Calculated properties

When AgCu4(110) in P4/nmm (d_slab = 7.6 Å) is calculated with PBEsol, the surface energy γ is 1.54 J m⁻².
We ran LDA on Hf4NO(001) in P21/c (d_slab = 14.0 Å) (remark: doubtful: it includes the strain energy of another functional's geometry) and found that its surface energy γ is 3.07 J m⁻².
When MnFe4Ni(010) in Amm2 (d_slab = 8.5 Å) is calculated with MEAM (force field), the surface energy γ is 2.25 J m⁻².
When Ca2NiCu(11-20) in R3m (d_slab = 6.1 Å) is calculated with PBEsol, the surface energy γ is 0.92 J m⁻².
When ordered RuGe0.5Si0.5(110) in Fm-3m (d_slab = 8.4 Å) is calculated with HSE06 (remark: doubtful: it includes the strain energy of another functional's geometry), the surface energy γ is 1.70 J m⁻².
We ran PBEsol on La2Rh3Ge(10-10) in P63/mmc (d_slab = 9.7 Å) and found that its surface energy γ is 1.40 J m⁻².
When LaAuS2(10-10) in R-3m (d_slab = 7.7 Å) is calculated with PBEsol+D3(BJ) (remark: doubtful: it includes the strain energy of another functional's geometry), the surface energy γ is 0.76 J m⁻².
When Ni4Cu3Al(100) in I4/mmm (d_slab = 5.4 Å) is calculated with HSE06 (remark: doubtful: it includes the strain energy of another functional's geometry), the surface energy γ is 1.91 J m⁻².
We ran HSE06 on Pb3TeO4I2(010) in Amm2 (d_slab = 5.7 Å) and found that its surface energy γ is 0.32 J m⁻².
We ran HSE06 on Ca2PbBr6(10-10) in P-31m (d_slab = 12.6 Å) and found that its surface energy γ is 0.30 J m⁻².
We ran r2SCAN on the (11-20) surface of Ba4CaTe5 in R-3m (7.2 Å film) and found that its surface energy γ is 0.60 J m⁻².
When the (100) surface of HfFe4Ge2 in P42/mnm (6.9 Å film) is calculated with HSE06 (remark: doubtful: it includes the strain energy of another functional's geometry), the surface energy γ is 1.47 J m⁻².
We ran BEEF-vdW on ordered In0.8Al0.2As(100) in I-4 (d_slab = 4.7 Å) (remark: doubtful: it includes the strain energy of another functional's geometry) and found that its surface energy γ is 0.82 J m⁻².
When CaNiSiGe2(100) in I4mm (d_slab = 8.4 Å) is calculated with vdW-DF-cx (remark: doubtful: it includes the strain energy of another functional's geometry), the surface energy γ is 1.07 J m⁻².
When SrCaAg(110) in C2/m (d_slab = 4.0 Å) is calculated with LDA (remark: doubtful: it includes the strain energy of another functional's geometry), the surface energy γ is 0.91 J m⁻².
When Mg3SeTe2(010) in Cc (d_slab = 20.0 Å) is calculated with PET-MAD-S 1.6 (machine-learned potential), the surface energy γ is 0.45 J m⁻².
When Ca5ZnO6(010) in C2/m (d_slab = 14.9 Å) is calculated with SevenNet-0 (machine-learned potential), the surface energy γ is 1.22 J m⁻².
We ran r2SCAN+rVV10 on Be2SnSiP4(100) in I-4 (d_slab = 5.2 Å) and found that its surface energy γ is 1.18 J m⁻².
We ran r2SCAN+SOC on Sc5GeTe5(100) in C2/m (d_slab = 18.1 Å) (remark: doubtful: it includes the strain energy of another functional's geometry) and found that its surface energy γ is 0.95 J m⁻².
We ran r2SCAN on Lu2MoO6(101) in I-42m (d_slab = 7.7 Å) and found that its surface energy γ is 0.77 J m⁻².
We ran PBEsol on Pd2Au2Bi(100) in P4/mbm (d_slab = 10.8 Å) and found that its surface energy γ is 1.16 J m⁻².
We ran BLYP on Nb2CSb(11-20) in R-3m (d_slab = 8.2 Å) (remark: doubtful: it includes the strain energy of another functional's geometry) and found that its surface energy γ is 1.33 J m⁻².
When In3AlAs2Sb2(11-20) in P3m1 (d_slab = 10.9 Å) is calculated with r2SCAN, the surface energy γ is 0.34 J m⁻².
We ran vdW-DF2 on Ca2PdCuAl4(010) in Amm2 (d_slab = 6.2 Å) (remark: doubtful: it includes the strain energy of another functional's geometry) and found that its surface energy γ is 0.94 J m⁻².